Q: What does AM05 give for Y₂Al₃N₅ [R3̄m, no. 166]?
A: The calculated direct band gap is 1.479 eV.

Q: What does MACE-MPA-0 (machine-learned potential) give for MoRu2Co3 [P3m1]?
A: The formation enthalpy is 0.16 eV atom⁻¹.

Task: estimate the PET-OMat-S (machine-learned potential) result for ordered Sc₀.₅In₀.₅ZrN₂ [Cmmm, no. 65] (remark: without LO-TO splitting).
Answer: highest-frequency Γ mode without LO–TO splitting 516 1/cm

Task: estimate the PBEsol result for ordered AgCl₀.₂₅I₀.₇₅ [Cm, no. 8] (at 0.5 GPa).
Answer: cell volume per atom 31.1 Å³ per atom

Task: estimate the PBE result for VSnHfSe6 [P3m1].
Answer: electronic DOS in a window of about ±0.2 eV centered on the Fermi energy 0.335 states/eV per atom, near-E_F spin polarization 66.29 % and largest local spin magnetic moment μ_spin 1.822 μB

Task: estimate the SevenNet-0 (machine-learned potential) result for Ca₂Hg₃Sn [R3̄m, no. 166].
Answer: bulk elastic modulus 38 GPa

Q: What does PBE give for TiOHCl [Pmm2, no. 25] (+0.8% biaxial strain in the (001) plane)?
A: The electronic DOS in a window of about ±0.2 eV centered on the Fermi energy is 0.381 states/eV per atom, the mean Fermi speed is 2.361 10⁵ m/s, the near-E_F spin polarization is -2.52 % and the largest local spin magnetic moment μ_spin is 0.785 μB.

Task: estimate the PBEsol result for a 2D form of arsenic (As).
Answer: electron affinity χ 3.87 eV

Q: What does PBE give for monoclinic rubidium molybdate (+2.25% uniaxial strain along [100], other dimensions held)?
A: The directional harmonic mean hole mass ⟨1/m_h*⟩⁻¹ is 4.424 m_e and the longitudinal stress in uniaxial tension (+) or compression (−) is 0.802 GPa.

Q: What does PBE give for HfZrGeTiO₈ [I4̄, no. 82]?
A: The CBM effective mass is 2.60 m_e.

Task: estimate the PET-OMat-S+D3(BJ) (machine-learned potential) result for Sn2SSe3 [P3m1] (-2.25% biaxial strain in the (0001) plane).
Answer: E(ε) − E(0) 9.839 meV per atom and mean in-plane normal stress in the tension-positive convention -2.939 GPa

Task: estimate the PBE result for Ga₂Ge₂O₇ [Fd3̄m, no. 227].
Answer: D_calc 5.987 g/cm³, average nearest-neighbor distance 1.935 Å, lattice parameter a 9.584 Å and ⟨d⟩ from the Ga site to its 2 NNs 2.075 Å

Q: What does LDA give for ordered Ni₂Ge₀.₇₅Si₀.₂₅ [Pmm2, no. 25]?
A: The calculated band gap E_g is 0.00 eV.

Q: What does PBE give for LaCu3Pt2 [P6/mmm] (+1.6% uniaxial strain along [1-100])?
A: The calculated band gap E_g is 0.00 eV.

Q: What does PBEsol give for a 2D form of ScSbS₃?
A: The ionisation energy is 6.05 eV.

Task: estimate the GFN1-xTB (tight binding) result for Ga₂Al₄PAs₅ [P3m1, no. 156].
Answer: cell volume per atom 22.3 Å³ per atom

Task: estimate the vdW-DF-cx result for BaSnHf₂O₆ [P4/mmm, no. 123] (remark: doubtful).
Answer: directional harmonic mean hole mass ⟨1/m_h*⟩⁻¹ 1.438 m_e

Task: estimate the PBEsol result for Co₂NiCu [Imm2, no. 44].
Answer: longest Co bond length in the first coordination shell 2.509 Å

Task: estimate the PBEsol result for SrTiSi₂ [Pmc2₁, no. 26] (at 4 GPa).
Answer: cell volume per atom 20.4 Å³ per atom

Task: estimate the PBEsol result for ScCrFeCoO₆ [R3, no. 146] (+0.75% shear strain between [1-100] and [0001]).
Answer: net spin moment 0.80 μB per atom

Q: What does PBE+D3(BJ) give for WReSnSe6 [Cm] (+2% biaxial strain in the (001) plane)?
A: The calculated band gap E_g is 0.00 eV.

Task: estimate the PET-OMat-S (machine-learned potential) result for Ca₂Fe₂OS₂F₂ [I4/mmm, no. 139].
Answer: minimum optical phonon frequency ω_min at the Γ point (imaginary modes negative) 23.50 1/cm

Q: What does PET-OMAD-S (machine-learned potential) give for Sc₂GeSiO₇ [Cm, no. 8]?
A: The cell volume per atom is 11.9 Å³ per atom.

Task: estimate the MACE-MPA-0+D3(BJ) (machine-learned potential) result for K₃TaSb₂O₉ [P3̄m1, no. 164].
Answer: elastic modulus C44 123.0 GPa